Within PBEsol on rescaled r²SCAN geometries, cleavage through a sheet of Hf on Al sites in the (111) plane of Al (space group Fm-3m) (3.63 Hf per nm² or 1 per 4 primitive cells of the plane, neutral cell, cut between atomic planes 2.30 Å apart) (remark: not checked against measurements) is found to have a change in rigid work of separation per Hf atom relative to the pure crystal of 0.54 eV, a σ_max of the rigid traction–separation curve (estimated at the r²SCAN peak position) of 14.3 GPa and a relative change in peak traction compared with the pure crystal, estimated at the r2SCAN peak opening of 17.8 %.